Computed values

HSE06 + SOC predicts that BaLaAuTe2Se (Cmcm, no. 63) has a undoped Seebeck coefficient (600 K) of 85 μV/K and a undoped Seebeck coefficient (900 K) of 2 μV/K.
HSE06 + SOC predicts that InGa5As4 (indium gallium arsenide) (R3m, no. 160) has a undoped Seebeck coefficient (a, 900 K) of -4 μV/K.
HSE06 + SOC predicts that MgOs3B4 (magnesium osmium boride) (Cmcm, no. 63) has a undoped Seebeck coefficient (a, 300 K) of -2 μV/K, a undoped Seebeck coefficient (a, 600 K) of -4 μV/K, a undoped Seebeck coefficient (a, 900 K) of -5 μV/K, a undoped Seebeck coefficient (b, 300 K) of 6 μV/K and a undoped Seebeck coefficient (c, 300 K) of 1 μV/K.
HSE06 + SOC predicts that Ta2Co2AlSb (tantalum cobalt aluminum antimonide) (I-42d, no. 122) has a undoped Seebeck coefficient (600 K) of -115 μV/K.
r2SCAN + SOC predicts that Ca4GeN4 (P21/c, no. 14) has a undoped Seebeck coefficient (best conducting, 900 K) of -988 μV/K, a undoped Seebeck coefficient (second, 900 K) of -952 μV/K and a undoped Seebeck coefficient (third, 900 K) of -954 μV/K.
HSE06 + SOC gives D024 HfPd3 (P63/mmc) a undoped Seebeck coefficient (c, 600 K) of -7 μV/K.
HSE06 + SOC predicts that CdIn4P4S (R3m, no. 160) has a undoped Seebeck coefficient (a, 600 K) of -679 μV/K and a undoped Seebeck coefficient (c, 600 K) of -1132 μV/K.
r2SCAN + SOC predicts that Ca2CdAs2 (Cmc21) has a undoped Seebeck coefficient (a, 600 K) of -417 μV/K, a undoped Seebeck coefficient (b, 600 K) of -362 μV/K and a undoped Seebeck coefficient (c, 600 K) of -531 μV/K.
HSE06 + SOC gives AgCu2SbS4 (I-42m) a undoped Seebeck coefficient (a, 600 K) of -313 μV/K, a undoped Seebeck coefficient (a, 900 K) of -158 μV/K, a undoped Seebeck coefficient (c, 600 K) of -384 μV/K and a undoped Seebeck coefficient (c, 900 K) of -216 μV/K.
HSE06 + SOC gives Ba2TeSe3 (Immm, no. 71) a undoped Seebeck coefficient (b, 300 K) of -1 μV/K.
HSE06 + SOC predicts that TaPtS5 (tantalum platinum sulfide) (Cmcm, no. 63) has a undoped Seebeck coefficient (a, 600 K) of -4 μV/K.
HSE06 + SOC gives Sr5Te4S (I4/mmm, no. 139) a undoped Seebeck coefficient (900 K) of -436 μV/K.
r2SCAN + SOC gives ZrCuGeAs (P4/nmm, no. 129) (remark: The undoped crystal's own electrons and holes change the coefficient by 10 μV/K or more up to 10²¹ per cm³ at 300 K, up to 10²¹ at 600 K and up to 10²¹ at 900 K, and the second set's often at heavier doping and lower temperature too. Those values, of which some even have their sign reversed, hang on the overlap, and on giving electrons and holes the same relaxation time. r2SCAN can close a real gap) a undoped Seebeck coefficient (300 K) of -8 μV/K.
HSE06 + SOC gives Ba3Ga2Sb4 (barium gallium antimonide) (C2/m, no. 12) a undoped Seebeck coefficient (third, 300 K) of -6 μV/K.
r2SCAN + SOC predicts that scandium(III) sulfide (P-1, no. 2) has a undoped Seebeck coefficient (best conducting, 900 K) of 0 μV/K.
r2SCAN + SOC gives diindium pentatelluride (C2/m, no. 12) (remark: The undoped crystal's own electrons and holes change the coefficient by 10 μV/K or more up to 10¹⁹ per cm³ at 900 K, and the second set's often at heavier doping and lower temperature too. Those values hang on the gap, and on giving electrons and holes the same relaxation time. r2SCAN usually makes a gap too narrow) a undoped Seebeck coefficient (best conducting, 900 K) of -61 μV/K.